First-principles data

SrZrAsPO₈ (space group #8); DFT (PBEsol) (remark: doubtful: the cell and its end members may not have kept one structure); enthalpy of mixing ΔH_mix from the C2/m end members SrZrP₂O₈ and SrZrAs₂O₈: 3.529 meV/atom
K₅AuIBr₃ (space group #8); HSE06 hybrid DFT; theoretical E_gap: 3.97 eV
Sn₇Pb (space group #215); revTPSS; heat of formation: 0.06 eV atom⁻¹
TiNbSn₂As₂ (space group #99); r2SCAN meta-GGA; cell volume per atom: 19.9 Å^3/atom
NaCaScF₆ (space group #143); DFT (PBEsol); frequency of the lowest Γ-point optical mode (negative values denote imaginary frequencies): 61.84 cm⁻¹
ZrTa5 (space group P2/m); DFT (PBEsol); lattice constant a: 4.707 angstrom; cell length b: 3.301 angstrom; cell length c: 7.444 angstrom; mass per unit volume: 15.07 g/cm3; mean distance to the closest neighbouring atom: 2.826 angstrom; Zr–neighbour distance averaged over the 8 closest atoms: 2.916 angstrom
Ba₂BO₃Cl (space group #164); DFT (PBEsol); ε_s: 9.4
In₃Ga₄P₇ (space group #160); r2SCAN meta-GGA; electron band mass: 0.11 m0
LuHAt2 (space group P63/mmc); r2SCAN+D3(BJ) (remark: without LO-TO splitting); ω_max(Γ): 878 cm⁻¹
Cs₂HgGeSe₄ (space group #82); DFT-LDA; cell volume per atom: 31.9 Å^3/atom
WFe₃Si₂ (space group #123), under uniaxial strain of +1.5% in the [100] direction; mTASK; density of states within about 0.2 eV of the Fermi energy: 0.364 states/eV per atom
Li₃Te₂ (space group #99); SevenNet-0 (machine-learned potential) (remark: doubtful: the cell is unstable against strain in DFT); elastic modulus C11: 21.59 GPa; elastic modulus C12: 31.78 GPa; elastic modulus C13: 22.06 GPa; elastic modulus C33: 39.91 GPa; elastic modulus C44: 10.69 GPa
HfSeTe (space group #156); rVV10; cell volume per atom: 28.6 Å^3/atom
HfZrGe₂As₂ (space group #99); HSE06 hybrid DFT (remark: doubtful); density of states within about 0.2 eV of the Fermi energy: 0.283 states/eV per atom
Pd2PtSn (space group P4/mmm); LAK; heat of formation: -0.41 eV atom⁻¹
CaCu₄Bi₂ (space group #166); DFT-LDA (remark: without LO-TO splitting); ω_max(Γ): 190 cm⁻¹